Simulation summary

| compound | symmetry | system | functional | interatomic separation r(Si-Ga) for the 4 Ga atoms closest to Si [Å] | Si–Ga bond-stretching force constant (4 nearest Ga neighbours) [eV/Å²] |
|---|---|---|---|---|---|
| 3C-gallium phosphide | - | Si atom occupying a P lattice site, charge -1 | PBEsol | 2.35 | 8.4 |
| zinc-blende gallium antimonide | F4̄3m, #216 | Si atom occupying a Sb lattice site, charge -1 | HSE06 | 2.43 | 6.5 |